C5Mo2W2Zr in P3m1; MACE-MPA-0 (machine-learned potential) (remark: without LO-TO splitting); highest Γ-point phonon frequency 605 cm-1
CGeSi6 in P3m1, +1.5% biaxial strain parallel to (0001), zero out-of-plane strain; DFT-r2SCAN (remark: without LO-TO splitting); highest Γ-point phonon frequency 635 cm-1